DFT results

## the reaction WO2(C2H4)Cl* → WO2Cl* + C2H4* on W(110)
rev-vdW-DF2 results
W-C distance in the transition state (breaking bond): 3.31 Å
magnitude of the transition state's imaginary frequency (rigid slab): 29 cm-1
net Bader charge on the adsorbate in the transition state: -2.48 e
zero-point correction to the forward barrier: 0.00 eV